Simulation summary

We ran r2SCAN on ScTiGe (space group P4/nmm) and found that its first-neighbor distance r(Ti–Ge) is 2.74 Å and its first-neighbor distance r(Sc–Ge) is 2.83 Å. When Cs2TiI2Cl4 (space group I4/mmm) is calculated with r²SCAN+rVV10, the first-neighbor distance r(Ti–Cl) is 2.34 Å, the first-neighbor distance r(Ti–I) is 2.78 Å and the first-neighbor distance r(Cs–Cl) is 3.73 Å. We ran r²SCAN+rVV10 on Rb$_4$Cd$_3$Cl$_{10}$ (space group I4/mmm) and found that its first-neighbor distance r(Cd–Cl) is 2.55 Å and its first-neighbor distance r(Rb–Cl) is 3.22 Å. When 6H-perovskite Ba$_3$TiIr$_2$O$_9$ is calculated with r2SCAN, the first-neighbor distance r(Ti–O) is 1.97 Å, the first-neighbor distance r(Ir–O) is 2.01 Å and the first-neighbor distance r(Ba–O) is 2.86 Å. We ran r2SCAN on BaSrYCu$_4$O$_8$ (space group Amm2) and found that its first-neighbor distance r(Cu–O) is 1.81 Å, its first-neighbor distance r(Y–O) is 2.37 Å, its first-neighbor distance r(Ba–O) is 2.72 Å and its first-neighbor distance r(Sr–O) is 2.72 Å. We ran r²SCAN+rVV10 on BaSb$_2$P (space group C2/m) and found that its d$_{NN}$(P–P) is 2.20 Å, its first-neighbor distance r(Sb–P) is 2.54 Å and its first-neighbor distance r(Ba–P) is 3.43 Å. We ran r²SCAN+rVV10 on La2CuSnSe5 (space group Cmc21) and found that its first-neighbor distance r(Cu–Se) is 2.38 Å, its first-neighbor distance r(Sn–Se) is 2.73 Å and its first-neighbor distance r(La–Se) is 3.00 Å. We ran r2SCAN on WRhIr$_4$ (space group Cmmm) and found that its first-neighbor distance r(W–Ir) is 2.66 Å, its first-neighbor distance r(Rh–Ir) is 2.67 Å and its d$_{NN}$(Ir–Ir) is 2.71 Å. We ran r²SCAN+rVV10 on Ti$_4$SnTe$_8$ (space group R$\bar{3}$m) and found that its first-neighbor distance r(Ti–Te) is 2.77 Å and its first-neighbor distance r(Sn–Te) is 3.03 Å. When CaFeRuP$_2$ (space group I$\bar{4}$m2) is calculated with r2SCAN, the first-neighbor distance r(Fe–P) is 2.26 Å, the first-neighbor distance r(Ru–P) is 2.26 Å and the first-neighbor distance r(Ca–P) is 3.10 Å. We ran r2SCAN on SrLa2Mn6Ge6 (space group I4/mmm) and found that its first-neighbor distance r(Mn–Ge) is 2.55 Å, its first-neighbor distance r(La–Ge) is 3.27 Å and its first-neighbor distance r(Sr–Ge) is 3.32 Å. When Tl$_2$BaSn$_2$Se$_4$ (space group C2/m) is calculated with r²SCAN+rVV10, the first-neighbor distance r(Sn–Se) is 2.66 Å, the first-neighbor distance r(Ba–Se) is 3.20 Å and the first-neighbor distance r(Tl–Se) is 3.23 Å. When Pt$_2$PdAl (space group P4/mbm) is calculated with r2SCAN, the first-neighbor distance r(Pt–Al) is 2.51 Å and the first-neighbor distance r(Pd–Al) is 2.69 Å. We ran r2SCAN on NbMnNi (space group Amm2) and found that its d$_{NN}$(Mn–Mn) is 2.39 Å, its d$_{NN}$(Ni–Ni) is 2.40 Å, its first-neighbor distance r(Mn–Ni) is 2.41 Å and its first-neighbor distance r(Nb–Ni) is 2.77 Å. We ran r²SCAN+rVV10 on Ca$_2$RuGa (space group R3m) and found that its first-neighbor distance r(Ru–Ga) is 2.43 Å, its first-neighbor distance r(Ca–Ru) is 3.08 Å and its first-neighbor distance r(Ca–Ga) is 3.09 Å. When LaYMn4Si4 (space group P4/mmm) is calculated with r2SCAN, the d$_{NN}$(Si–Si) is 2.39 Å, the first-neighbor distance r(Mn–Si) is 2.46 Å, the first-neighbor distance r(Y–Si) is 3.13 Å and the first-neighbor distance r(La–Si) is 3.16 Å. When Hf$_3$Al$_3$C (space group Fd$\bar{3}$m) is calculated with r2SCAN, the first-neighbor distance r(Hf–C) is 2.28 Å and the d$_{NN}$(Al–Al) is 2.67 Å. We ran r2SCAN on SrEuO(BO$_3$) (space group Pnma) and found that its first-neighbor distance r(B–O) is 1.38 Å, its first-neighbor distance r(Eu–O) is 2.25 Å and its first-neighbor distance r(Sr–O) is 2.38 Å. When Ba3AgBi6Se13 (space group P21/m) is calculated with r²SCAN+rVV10, the first-neighbor distance r(Bi–Se) is 2.71 Å, the first-neighbor distance r(Ag–Se) is 2.75 Å and the first-neighbor distance r(Ba–Se) is 3.29 Å. We ran r2SCAN on BaMg$_2$ZnGa (space group I4mm) and found that its first-neighbor distance r(Zn–Ga) is 2.54 Å, its first-neighbor distance r(Mg–Ga) is 2.82 Å and its first-neighbor distance r(Ba–Zn) is 3.59 Å. We ran r2SCAN on Ca6Tc3O14 (space group P3) and found that its first-neighbor distance r(Tc–O) is 1.78 Å and its first-neighbor distance r(Ca–O) is 2.29 Å. When Na4YbSi2Te6 (space group C2) is calculated with r²SCAN+rVV10, the d$_{NN}$(Si–Si) is 2.34 Å, the first-neighbor distance r(Si–Te) is 2.52 Å, the first-neighbor distance r(Yb–Te) is 3.14 Å and the first-neighbor distance r(Na–Te) is 3.16 Å. We ran r2SCAN on LaRh$_6$Sb$_4$ (space group P$\bar{6}$m2) and found that its first-neighbor distance r(Rh–Sb) is 2.59 Å and its first-neighbor distance r(La–Sb) is 3.25 Å. When NbPtSi (space group Pnma) is calculated with r2SCAN, the first-neighbor distance r(Pt–Si) is 2.40 Å and the first-neighbor distance r(Nb–Si) is 2.66 Å.